First-principles data

BaCaZnSb<sub>2</sub> (Cmc2<sub>1</sub>), Ge at the Sb position (Ge<sub>Sb</sub>) (8-fold site), substituted fraction x = 1/12; r2SCAN (remark: doubtful); substitution energy: 1.44 eV
Ga<sub>7</sub>P<sub>2</sub>As<sub>2</sub>Sb<sub>3</sub> (Cm), Ge at the Sb position (Ge<sub>Sb</sub>) (site 1 of 3), substituted fraction x = 1/9; LDA (remark: doubtful: it includes the strain energy of another functional's geometry); substitution energy: 0.15 eV
Cd<sub>5</sub>HgSe<sub>3</sub>Te<sub>3</sub> (P3m1), P at the Se position (P<sub>Se</sub>) (site 1 of 3), substituted fraction x = 1/9; PBEsol; substitution energy: 1.79 eV
alpha-PbO2-type SnO<sub>2</sub> (Pbcn), As at the O position (As<sub>O</sub>), substituted fraction x = 1/16; HSE06 (remark: doubtful: it includes the strain energy of another functional's geometry); substitution energy: 7.09 eV
CaMgS2O8 (P-3m1), Cu substituting for Mg, 1 in 6; r2SCAN; substitution energy: 6.24 eV
LiCdInSe3 (Cm), P substituting for Se (next to 1 Cd, 2 In and 1 Li), 1 in 18; r2SCAN+D3(BJ); substitution energy: 2.38 eV
TiSe<sub>2</sub>, As at the Se position (As<sub>Se</sub>) in a sheet, substituted fraction x = 1/24; HSE06 (remark: doubtful: it includes the strain energy of another functional's geometry); substitution energy: 1.75 eV
InGa6As7 (Imm2), Be substituting for Ga (site 2 of 3), 1 in 12; LDA (remark: doubtful: it includes the strain energy of another functional's geometry); substitution energy: 0.61 eV
antiperovskite Ti<sub>3</sub>InN, Rh at the Ti position (Rh<sub>Ti</sub>), substituted fraction x = 1/24; optB88-vdW (remark: doubtful: it includes the strain energy of another functional's geometry); substitution energy: 1.09 eV
Ba<sub>2</sub>V<sub>3</sub>O<sub>9</sub> (P2<sub>1</sub>), K at the Ba position (K<sub>Ba</sub>) (10-fold site), substituted fraction x = 1/4; AM05 (remark: doubtful: it includes the strain energy of another functional's geometry); substitution energy: 3.02 eV
MoIr3 (P63/mmc), In substituting for Ir, 1 in 18; HSE06; substitution energy: 1.78 eV
WMoS<sub>3</sub>Se (P-3m1), As at the Se position (As<sub>Se</sub>), substituted fraction x = 1/6; SCAN+rVV10 (remark: doubtful: it includes the strain energy of another functional's geometry); substitution energy: 1.53 eV